Simulation summary

crystal	space group	theory	result
Ga5Au3Sr2	Ibam, #72	r²SCAN	electronic density of states N(EF) with SO coupling 0.36 per eV per atom
zinc telluride	Cmcm, #63	r²SCAN+rVV10	electronic density of states N(EF) with SO coupling 0.28 per eV per atom
iron diantimonide	Pnnm, #58	r²SCAN	electronic density of states N(EF) with SO coupling 0.18 per eV per atom
CuIrO4	Cmmm	r²SCAN	electronic density of states N(EF) with SO coupling 0.40 per eV per atom; E_coh with spin-orbit coupling 4.37 eV/atom
BiSbAs2	R3m, #160	r²SCAN+rVV10	electronic density of states N(EF) with SO coupling 0.16 per eV per atom
CdHgTe2	R3m, #160	r²SCAN+rVV10	electronic density of states N(EF) with SO coupling 0.008 per eV per atom
AlPdTe4	C2/m, #12	r²SCAN+rVV10	electronic density of states N(EF) with SO coupling 0.40 per eV per atom
PtPdSe4	P2/m, #10	r²SCAN+rVV10	electronic density of states N(EF) with SO coupling 0.31 per eV per atom